When the vacancy in face-centered cubic Pt is calculated with RPBE (remark: the same calculation in PBEsol missed its lab check), the relaxation volume is -6.9 Å³, the slope of the formation energy with tensile biaxial strain in the (111) plane is 74 meV/% and the slope of the formation energy with tensile strain under uniaxial stress along [100] is 17 meV/%.